Simulation summary

Within HSE06 ΔSCF on r2SCAN geometries, an In atom (with a share of the trapped electrons; neighbours O at 2.05, 2.10 and 2.15 Å; nearest metal In at 2.81 Å; 3.07 Å from the defect) at interstitial H (charge -1; as a hydroxyl; nearest metals In at 2.6 Å, In at 2.6 Å, Ga at 2.7 Å, Zn at 2.8 Å and In at 3.1 Å) in non-crystalline In–Ga–Zn oxide with [In]:[Ga]:[Zn] = 3:1:2 (remark: not checked against measurements; a learned potential made the glass; it may ionize in a larger cell; metals trap two of the electrons, and in HSE06 such forms are almost never as stable as charge +1; without the cell's charged background, about 0.2 eV higher per unit of positive charge) is found to have an In 3d core-level binding energy shift relative to the In average in the defect-free film of -0.65 eV.

An In atom (neighbours O at 2.17, 2.19, 2.22, 2.24, 2.24 and 2.25 Å; nearest metal Ga at 2.93 Å; 2.3 Å from the defect) at interstitial H (charge +1; as a hydroxyl; nearest metals In at 2.3 Å, Ga at 2.6 Å, In at 2.6 Å, In at 2.7 Å and Ga at 2.9 Å) in non-crystalline In–Ga–Zn oxide with [In]:[Ga]:[Zn] = 2:2:1 was studied in LAK ΔSCF on r2SCAN geometries (remark: not checked against measurements; a learned potential made the glass; without the cell's charged background, about 0.2 eV higher per unit of positive charge), where its In 3d core-level binding energy shift relative to the In average in the defect-free film equals 0.41 eV.

Within r2SCAN ΔSCF, an In atom (neighbours O at 2.03, 2.05, 2.07, 2.19 and 2.52 Å; nearest metal Ga at 3.07 Å; 3.07 Å from the defect) at interstitial H (charge +1; as a hydroxyl; nearest metals Zn at 2.5 Å, In at 2.5 Å, In at 2.6 Å, Ga at 2.7 Å and In at 3.1 Å) in amorphous In-Ga-Zn oxide (In:Ga:Zn = 2:1:1) (remark: not checked against measurements; a learned potential made the glass; without the cell's charged background, about 0.2 eV higher per unit of positive charge) is found to have an In 3d core-level binding energy shift relative to the In average in the defect-free film of 0.47 eV.

Within r2SCAN ΔSCF, an In atom (with a share of the trapped electrons; neighbours O at 2.19 and 2.21 Å; nearest metal Zn at 3.09 Å; 3.0 Å from the defect) at interstitial H (charge -1; as a hydroxyl; nearest metals Ga at 2.6 Å, Zn at 2.6 Å, Ga at 2.7 Å, Zn at 2.7 Å and In at 3.0 Å) in InGaZnO4 quenched into the amorphous state at 270 K ps⁻¹ (remark: not checked against measurements; a learned potential made the glass; it may ionize in a larger cell; metals trap two of the electrons, and in HSE06 such forms are almost never as stable as charge +1; includes a lasting rearrangement of the glass; without the cell's charged background, about 0.2 eV higher per unit of positive charge) is found to have an In 3d core-level binding energy shift relative to the In average in the defect-free film of -0.81 eV.

Within HSE06 ΔSCF on r2SCAN geometries, an In atom (with a share of the trapped electrons; neighbours O at 2.05, 2.10, 2.17 and 2.28 Å; nearest metal In at 2.76 Å; 2.39 Å from the defect) at an O vacancy holding one H (charge -1; as H on metal; the missing O was bonded to 1 In and 2 Zn; nearest metals Zn at 1.9 Å, Zn at 2.2 Å, In at 2.4 Å, In at 2.8 Å and Zn at 3.1 Å) in amorphous In-Ga-Zn oxide (In:Ga:Zn = 2:1:3) (remark: not checked against measurements; a learned potential made the glass; it may ionize in a larger cell; metals trap two of the electrons, and in HSE06 such forms are almost never as stable as charge +1; without the cell's charged background, about 0.2 eV higher per unit of positive charge) is found to have an In 3d core-level binding energy shift relative to the In average in the defect-free film of -0.34 eV.

An In atom (neighbours O at 2.11, 2.14, 2.15, 2.21, 2.34 and 2.40 Å; nearest metal In at 3.24 Å; 2.05 Å from the defect) at an O vacancy (charge +2; the missing O was bonded to 2 In and 1 Ga; nearest metals In at 2.1 Å, Ga at 2.4 Å, In at 2.8 Å, In at 3.1 Å and In at 3.5 Å) in amorphous InGaO_x (In/Ga = 3/1) was studied in LAK ΔSCF on r2SCAN geometries (remark: not checked against measurements; a learned potential made the glass; includes a lasting rearrangement of the glass; without the cell's charged background, about 0.2 eV higher per unit of positive charge), where its In 3d core-level binding energy shift relative to the In average in the defect-free film equals 0.38 eV.

An In atom (with a share of the trapped electrons; neighbours O at 2.10, 2.20, 2.30 and 2.40 Å; nearest metal Zn at 2.68 Å; 4.08 Å from the defect) at interstitial H (charge -1; as a hydroxyl; nearest metals Ga at 2.4 Å, Zn at 2.5 Å, Zn at 2.6 Å, Ga at 2.8 Å and Ga at 3.0 Å) in non-crystalline In–Ga–Zn oxide with [In]:[Ga]:[Zn] = 1:1:4 was studied in r2SCAN ΔSCF (remark: not checked against measurements; a learned potential made the glass; it may ionize in a larger cell; metals trap two of the electrons, and in HSE06 such forms are almost never as stable as charge +1; without the cell's charged background, about 0.2 eV higher per unit of positive charge), where its In 3d core-level binding energy shift relative to the In average in the defect-free film equals -0.59 eV.

Within HSE06 ΔSCF on r2SCAN geometries, a Sc-for-In substitution in cubic In2O3 (charge 0, on the In site with 6 O at 2.13 to 2.23 Å, atom: In with 6 O at 2.13 to 2.24 Å, 3.4 Å from the defect) (remark: such values missed their lab check, which had only other elements) is found to have an In 3d XPS chemical shift vs. the equivalent site in the defect-free crystal of -0.02 eV and an In 3d BE shift referenced to the mean over In sites in the pristine host of -0.01 eV.

Within HSE06 ΔSCF on r2SCAN geometries, an In atom (with a share of the trapped electrons; neighbours O at 2.08, 2.12 and 2.17 Å; nearest metal Zn at 2.58 Å; 1.5 Å from the defect) at an O vacancy (charge 0; the missing O was bonded to 1 In and 3 Zn; nearest metals In at 1.5 Å, Zn at 1.8 Å, Zn at 1.9 Å, Zn at 2.6 Å and Zn at 3.0 Å) in non-crystalline In–Ga–Zn oxide with [In]:[Ga]:[Zn] = 5:1:6 (remark: not checked against measurements; a learned potential made the glass) is found to have an In 3d core-level binding energy shift relative to the In average in the defect-free film of -0.29 eV.

Within HSE06 ΔSCF on r2SCAN geometries, an In atom (with a share of the trapped electrons; neighbours O at 2.18, 2.20, 2.28 and 2.43 Å; nearest metal Zn at 2.93 Å; 1.95 Å from the defect) at an O vacancy (charge 0; the missing O was bonded to 1 In and 3 Zn; nearest metals In at 1.9 Å, Zn at 2.0 Å, Zn at 2.5 Å, Zn at 2.6 Å and Zn at 3.3 Å) in amorphous InZnO_x (In/Zn = 1/2) (remark: not checked against measurements; a learned potential made the glass; the structure isn't a minimum in HSE06; includes a lasting rearrangement of the glass) is found to have an In 3d core-level binding energy shift relative to the In average in the defect-free film of -0.36 eV.

A P vacancy in InP (indium phosphide) (charge +1, atom: In with 3 P at 2.60 to 2.65 Å and 1 In at 3.27 Å, 2.1 Å from the defect) was studied in HSE06 ΔSCF on r2SCAN geometries (remark: such values missed their lab check, which had only other elements; one k-point can split like atoms by about 0.3 eV), where its In 3d core-level shift relative to the perfect crystal equals 0.21 eV.

Within HSE06 ΔSCF on r2SCAN geometries, an In atom (neighbours O at 2.05, 2.10 and 2.20 Å; H at 1.79 and 1.99 Å; nearest metal Zn at 3.08 Å; 1.58 Å from the defect) at an O vacancy holding two H (charge 0; as two H on metals; the missing O was bonded to 2 In, 1 Ga and 1 Zn; nearest metals In at 1.6 Å, Ga at 1.8 Å, Zn at 2.7 Å, In at 3.3 Å and Ga at 3.8 Å) in non-crystalline In–Ga–Zn oxide with [In]:[Ga]:[Zn] = 1:3:2 (remark: not checked against measurements; a learned potential made the glass; the structure isn't a minimum in HSE06; includes a lasting rearrangement of the glass) is found to have an In 3d core-level binding energy shift relative to the In average in the defect-free film of 0.31 eV.

Within r2SCAN ΔSCF on HSE06 geometries, an In atom (bonded to 2 O at 2.02 to 2.17 Å and 2 As at 2.65 to 2.69 Å; 0.5 Å into the InAs from the interface) in a stack of HfO2 film on the In-terminated InAs(001) substrate (remark: atoms' shifts narrowly missed their lab check; one small model of the interface) is found to have an In 3d core-electron binding energy shift (ΔCEBE), with the InAs interior average set to zero of 0.09 eV.

Within r2SCAN ΔSCF, the nearest metal to an H on metal at interstitial H (charge -1) in amorphous In-Zn oxide (In:Zn = 2:1) (remark: not checked against measurements; a learned potential made the glass; without the cell's charged background, about 0.2 eV higher per unit of positive charge; some sites aren't minima in HSE06; most sites probably have a lower form) is found to have a site-averaged In 3d CLS (4 In sites, site BE minus mean In BE in the defect-free film) of -0.01 eV, a ΔE_B(In 3d) relative to the In average in the defect-free film (minimum of 4 In sites) of -0.17 eV and an In 3d core-level binding energy shift relative to the In average in the defect-free film (maximum over 4 sites where the atom is In) of 0.23 eV.

Within r2SCAN ΔSCF, an In atom (neighbours O at 2.10, 2.13, 2.21, 2.23, 2.24 and 2.27 Å; nearest metal In at 3.19 Å) in non-crystalline In–Ga–Zn oxide with [In]:[Ga]:[Zn] = 10:1:1 (quenched structure 4, no defects) (remark: not checked against measurements; a learned potential made the glass) is found to have an In 3d core-level binding energy shift relative to the In average in the defect-free film of -0.13 eV.

An In atom (neighbours O at 2.02, 2.06, 2.08, 2.20 and 2.56 Å; nearest metal Ga at 3.33 Å) in non-crystalline In–Ga–Zn oxide with [In]:[Ga]:[Zn] = 1:4:1 (quenched structure 1, no defects) was studied in HSE06 ΔSCF on r2SCAN geometries (remark: not checked against measurements; a learned potential made the glass), where its In 3d core-level binding energy shift relative to the In average in the defect-free film equals 0.13 eV.